Simulation summary

r²SCAN gives cleavage on the (01-12) plane of Sb in R-3m, no. 166 (in the A7 form) (remark: this method missed its lab check; may depend on the slab's thickness; leaves out plastic flow and lattice trapping) a Griffith K_Ic for the least tough crack-front direction of 0.20 MPa m^0.5 and a Griffith K_Ic for the toughest crack-front direction of 0.204 MPa m^0.5.
r²SCAN gives cleavage on the (10-10) plane of Re in P63/mmc, no. 194 (remark: this method missed its lab check; in r2SCAN the structure is unstable, or nearly so, even before it's strained; leaves out plastic flow and lattice trapping) a Griffith K_Ic for the least tough crack-front direction of 1.77 MPa m^0.5 and a Griffith K_Ic for the toughest crack-front direction of 1.81 MPa m^0.5.